## ordered In₀.₇₅Ga₀.₂₅Se₀.₇₅S₀.₂₅ [P3m1], (0001) biaxial strain, ε = -3%
DFT (LDA) results
volume per atom: 25 A^3/atom

## Na₂La₂Sn₃O₁₀ [I4/mmm]
r2SCAN+D3(BJ) results
volume per atom: 14 A^3/atom

## BaSr₂Sn₃O₉ [P4/mmm]
DFT (LDA) results
volume per atom: 13 A^3/atom

## Pd₅CoSi₂Ge [Amm2], -2% strain applied along the [100] axis
DFT-PBEsol results
volume per atom: 14 A^3/atom

## Cd₃Hf₂SnO₉ [P3m1]
MACE-MPA-0 (machine-learned potential) results
volume per atom: 14 A^3/atom

## ordered Ta₀.₇₅Nb₀.₂₅Al [I4/mmm]
DFT-PBE results
volume per atom: 17 A^3/atom

## KInHf₂Se₆ [Amm2], at a pressure of 2 GPa
DFT-PBEsol results
remark: doubtful: the cell's symmetry or starting geometry may have kept it from a lower structure
volume per atom: 27 A^3/atom

## ordered Ge₀.₅Si₀.₅O₂ [P-3m1]
DFT-PBEsol results
volume per atom: 19 A^3/atom